Computed values

When Cs1 Cu1 Te4 (P212121) is calculated with r2SCAN+rVV10, the share of the positive part of the expansion at 300 K that modes with a negative Grüneisen parameter cancel, by r2SCAN is 0.00 %.